Calculated properties

HSE06@PBE predicts that the (100) surface of InAl2P3 (space group Imm2) (5.9 Å film) has a computed electronic band gap of 1.3 eV.

DFT-PBE predicts that the MoCoNiSi3 (11-20) surface (space group R3m, rhombohedral) (7.5-Å-thick slab) (remark: doubtful: it includes the strain energy of another functional's geometry) has a surface energy γ of 1.8 J/m².

DFT-PBEsol gives a Rb atom occupying a K lattice site in trigonal K$_{2}$NaCl$_{3}$ (space group P$\bar{3}$m1) (site fraction 1/8) an a of 4.254 Å, a length of lattice vector c of 10.54 Å, an average bond length at the dopant site (6 nearest neighbors) of 3.157 Å and a lattice volume change on a per-atom basis of 1.443 %.

PET-OMat-S (machine-learned potential) gives a neutral W vacancy (V_{W}) in WMoSi4 (space group Cmme, orthorhombic) (36-atom supercell, referenced to the pure elements) an E_form of 3.5 eV.

DFT-PBE gives substitutional Zn (Zn_{Ag}) in Ag (metallic silver) (space group Fm-3m, cubic) (1 of 27 replaced) an a of 4.140 Å, an average bond length at the dopant site (12 nearest neighbors) of 2.907 Å and a lattice volume change on a per-atom basis of -0.477 %.

DFT-r2SCAN predicts that Si substituting for Ga (Si_{Ga}) (site 1 of 2) in AlGaAs2 (space group Cm, monoclinic) (12.5% Si-doped) has a computed widest band gap in the vicinity of the Fermi level of 0.930 eV and a computed energy separation between the highest filled and lowest empty states of 0.000 eV.

GLLB-SC predicts that a two-dimensional (2D) nanosheet of GeSiO3 (space group R-3, rhombohedral) (1-layer slab) has an electron band mass of 1.29 m₀.

As measured, Nb2O5 (phase not stated) has an electron affinity of 4.33 eV. PW91 predicts that the (010) surface of Nb2O5 (space group Pmmn) (12.9 Å film) has an electron affinity (EA) of 4.8 eV.